Crystal & Case & Method & Remark & Result \\
\hline
silicon substituting for hafnium together with added hydrogen near the amorphous HfO2/amorphous InGaZnO4 interface & distance from interface 1 into the amorphous HfO2: 2.6 Å & HISS & one site in one model; its depth differs with its charge; not checked against measurements & binding energy with respect to atomic H (positive = exothermic binding), q = +1 → +1 4.80 eV; binding energy of H relative to a free H atom (positive if bound), Fermi level at the CBM of amorphous InGaZnO4 2.84 eV \\
an O vacancy with added H near the interface of amorphous HfO2 on amorphous SiO2 & 5.5 Å into the amorphous SiO2 from interface 1 & HSE & one site in one model; the passivant doesn't stay bonded at the defect; its depth differs with its charge; not checked against measurements & binding energy of H relative to a free H atom (positive if bound), Fermi level at the CBM of amorphous HfO2 2.86 eV \\
V_O–H pair near the orthorhombic Hf0.5Zr0.5O2(100)/amorphous SiO2 heterointerface & in o-Hf0.5Zr0.5O2, 1.8 Å away from interface 1 & r²SCAN & one site in one model; not checked against measurements & binding energy with respect to atomic H (positive = exothermic binding), q = +1 → +1 3.70 eV; binding energy with respect to atomic H (positive = exothermic binding), q = 0 → 0 2.85 eV; binding energy with respect to atomic H (positive = exothermic binding), q = -1 → -1 3.62 eV; binding energy (positive if bound) relative to a free H atom (Fermi level at the CBM of orthorhombic Hf0.5Zr0.5O2) 3.40 eV \\